{"formula": "monoclinic Mo₇W", "sg": "P2/m", "xc": "PBEsol+SOC", "electronic density of states near the Fermi level (within about 0.2 eV) [states/eV per atom]": 0.626}
{"formula": "rhombohedral SbFeO₃", "sg": "R3c", "case": "ferromagnetic order", "xc": "DFT (LDA)", "electronic density of states near the Fermi level (within about 0.2 eV) [states/eV per atom]": 0.788, "spin polarization near the Fermi level [%]": -59.26, "largest local spin magnetic moment μ_spin [μ_B]": 1.975}
{"formula": "ReMoS₂Te₂", "case": "isolated sheet, uniaxially strained by +1.2% along a shortest lattice vector", "xc": "DFT-PBE", "electronic density of states near the Fermi level (within about 0.2 eV) [states/eV per atom]": 0.530}
{"formula": "cubic AlPtMo₆", "sg": "Pm3̄", "case": "uniaxial [111] strain of +2.25%", "xc": "DFT-PBE", "electronic density of states near the Fermi level (within about 0.2 eV) [states/eV per atom]": 0.547}
{"formula": "Laves phase Bi₂Rb", "xc": "revTPSS", "remark": "doubtful: the k-mesh, or the interpolation on it, may be too coarse", "electronic density of states near the Fermi level (within about 0.2 eV) [states/eV per atom]": 0.656}
{"formula": "cubic TlMgLi₂", "sg": "Fm3̄m", "xc": "DFT (LDA)", "electronic density of states near the Fermi level (within about 0.2 eV) [states/eV per atom]": 0.306, "Fermi velocity averaged over the Fermi surface [10⁵ m/s]": 10.22, "intraband plasma frequency ω_p (isotropic average) [eV]": 6.711, "directionally averaged resistivity–mean free path product [10⁻¹⁶ Ω m²]": 11.17}
{"formula": "orthorhombic AlC₂N", "sg": "Pmm2", "xc": "revPBE", "electronic density of states near the Fermi level (within about 0.2 eV) [states/eV per atom]": 0.085}
{"formula": "tetragonal SnCdSe₂", "sg": "P4mm", "case": "cell parameters taken from CdSnS₂", "xc": "rVV10", "electronic density of states near the Fermi level (within about 0.2 eV) [states/eV per atom]": 0.282, "Fermi velocity averaged over the Fermi surface [10⁵ m/s]": 4.055}
{"formula": "monoclinic Nb₂Ta₃C₅", "sg": "C2/m", "case": "biaxially strained by -2.4% in the (010) plane", "xc": "AM05", "electronic density of states near the Fermi level (within about 0.2 eV) [states/eV per atom]": 0.313}
{"formula": "ZrTi2Si2Ge", "sg": "Cmmm", "xc": "r²SCAN+rVV10", "electronic density of states near the Fermi level (within about 0.2 eV) [states/eV per atom]": 0.498}
{"formula": "TaSiCSn", "sg": "Pmm2", "case": "at 10 GPa", "xc": "DFT-PBEsol", "electronic density of states near the Fermi level (within about 0.2 eV) [states/eV per atom]": 0.456}
{"formula": "orthorhombic Mo₄Nb", "sg": "Fmmm", "xc": "DFT (LDA)", "electronic density of states near the Fermi level (within about 0.2 eV) [states/eV per atom]": 0.547}
{"formula": "monoclinic HfZrGe₂Si₂", "sg": "C2", "case": "uniaxial [001] strain of -2.25%", "xc": "DFT-PBEsol", "electronic density of states near the Fermi level (within about 0.2 eV) [states/eV per atom]": 0.307, "energy relative to the unstrained structure [meV atom⁻¹]": 8.102, "uniaxial stress σ (positive in tension) [GPa]": -6.751}
{"formula": "BiVN2F2", "sg": "Cmmm", "case": "+6.75% shear strain between [001] and [100]", "xc": "revTPSS", "electronic density of states near the Fermi level (within about 0.2 eV) [states/eV per atom]": 0.251, "spin polarization near the Fermi level [%]": -8.13, "largest local spin magnetic moment μ_spin [μ_B]": 1.187}
{"formula": "monoclinic Ru₃Cr₃P₂", "sg": "Pm", "case": "biaxially strained by +2% in the (010) plane", "xc": "DFT-PBEsol", "electronic density of states near the Fermi level (within about 0.2 eV) [states/eV per atom]": 0.923, "mean in-plane stress (negative in compression) [GPa]": 8.114}
{"formula": "ZrWMo2N4", "sg": "P2/m", "case": "+3% uniaxial strain along [010]", "xc": "DFT-PBE", "electronic density of states near the Fermi level (within about 0.2 eV) [states/eV per atom]": 0.463}
{"formula": "B2 ZnAu", "xc": "optB86b-vdW", "electronic density of states near the Fermi level (within about 0.2 eV) [states/eV per atom]": 0.237, "Fermi velocity averaged over the Fermi surface [10⁵ m/s]": 15.32}
{"formula": "ScZrTaV", "sg": "Pmm2", "xc": "DFT-PBE", "electronic density of states near the Fermi level (within about 0.2 eV) [states/eV per atom]": 1.071, "Fermi velocity averaged over the Fermi surface [10⁵ m/s]": 3.041}
{"formula": "orthorhombic BiInNi₂", "sg": "Pmn2₁", "case": "+3.6% [010] uniaxial strain, lateral dimensions fixed", "xc": "DFT (r2SCAN)", "electronic density of states near the Fermi level (within about 0.2 eV) [states/eV per atom]": 0.599}
{"formula": "orthorhombic NiPdPtFe", "sg": "Cmmm", "case": "biaxially strained by +1.5% in the (001) plane", "xc": "DFT-PBEsol", "electronic density of states near the Fermi level (within about 0.2 eV) [states/eV per atom]": 0.990, "spin polarization near the Fermi level [%]": -50.25, "largest local spin magnetic moment μ_spin [μ_B]": 3.096}
{"formula": "tetragonal NiCo₂Fe", "sg": "P4/mmm", "case": "uniaxial [100] strain of +1%", "xc": "RPBE", "electronic density of states near the Fermi level (within about 0.2 eV) [states/eV per atom]": 0.861, "spin polarization near the Fermi level [%]": -58.29, "largest local spin magnetic moment μ_spin [μ_B]": 2.539}
{"formula": "trigonal Ga₃NAs₂", "sg": "P3m1", "xc": "DFT (r2SCAN)", "electronic density of states near the Fermi level (within about 0.2 eV) [states/eV per atom]": 0.091}
{"formula": "FeB-type TiB", "case": "+3.38% shear, axes [001] and [010]", "xc": "DFT-PBEsol", "electronic density of states near the Fermi level (within about 0.2 eV) [states/eV per atom]": 0.501, "energy relative to the unstrained structure [meV atom⁻¹]": 7.629, "shear stress [GPa]": 6.943}
{"formula": "orthorhombic TaTiSiGe", "sg": "Pmmm", "xc": "revTPSS", "electronic density of states near the Fermi level (within about 0.2 eV) [states/eV per atom]": 0.477}
{"formula": "V6SiAs", "sg": "Pm-3", "case": "-0.5% uniaxial strain along [001]", "xc": "DFT-PBEsol", "electronic density of states near the Fermi level (within about 0.2 eV) [states/eV per atom]": 1.067}
{"formula": "TaWS4", "case": "sheet, +3% biaxial strain in its plane", "xc": "DFT (LDA)", "electronic density of states near the Fermi level (within about 0.2 eV) [states/eV per atom]": 0.369, "energy relative to the unstrained structure [meV atom⁻¹]": 28.54, "mean in-plane stress (σ_xx + σ_yy)/2 (negative in compression) [N/m]": 4.758}
{"formula": "TaWN2", "sg": "P4/mmm", "case": "on the lattice of TaNbN2", "xc": "DFT (r2SCAN)", "electronic density of states near the Fermi level (within about 0.2 eV) [states/eV per atom]": 0.528}
{"formula": "Pt4SiGe", "sg": "P-6m2", "xc": "DFT-PBE", "electronic density of states near the Fermi level (within about 0.2 eV) [states/eV per atom]": 0.447}
{"formula": "monoclinic HfPbH₆", "sg": "C2/m", "xc": "DFT (LDA)", "electronic density of states near the Fermi level (within about 0.2 eV) [states/eV per atom]": 0.103}
{"formula": "rhombohedral Ta₂CS", "sg": "R3̄m", "xc": "DFT (r2SCAN)", "electronic density of states near the Fermi level (within about 0.2 eV) [states/eV per atom]": 0.360, "Fermi velocity averaged over the Fermi surface [10⁵ m/s]": 5.540}
{"formula": "NiAs-type MoN", "sg": "P6₃/mmc", "case": "biaxially strained by +1% in the (0001) plane", "xc": "DFT-PBE", "electronic density of states near the Fermi level (within about 0.2 eV) [states/eV per atom]": 0.462, "Fermi velocity averaged over the Fermi surface [10⁵ m/s]": 6.940}
{"formula": "tetragonal Ru₂LaP₂", "sg": "I4/mmm", "xc": "BLYP", "electronic density of states near the Fermi level (within about 0.2 eV) [states/eV per atom]": 0.628}